Formula	Space group	Case	Method	Result
TmMgGa	P-62m	holes	hybrid DFT (HSE06)	highest power factor over relaxation time (300 K) 1.8 ×10¹⁰ W/(m K² s); highest power factor over relaxation time (600 K) 4.1 ×10¹⁰ W/(m K² s); highest power factor over relaxation time (900 K) 5.1 ×10¹⁰ W/(m K² s)
BaSrCaMgSi2O8	P3m1	p-type carriers	HSE06 + SOC	highest power factor over relaxation time (300 K) 23 ×10¹⁰ W/(m K² s); highest power factor over relaxation time (600 K) 32 ×10¹⁰ W/(m K² s); highest power factor over relaxation time (900 K) 36 ×10¹⁰ W/(m K² s)
Cu2ZnSnS4	Pmn21	p-type carriers	HSE06 + SOC	highest power factor over relaxation time (with a coefficient of at least 100 microvolt per K, 300 K) 7.4 ×10¹⁰ W/(m K² s)
SrBiO3	C2/c	electron carriers	HSE06 + SOC	highest power factor over relaxation time (with a coefficient of at least 100 microvolt per K, 600 K) 16 ×10¹⁰ W/(m K² s)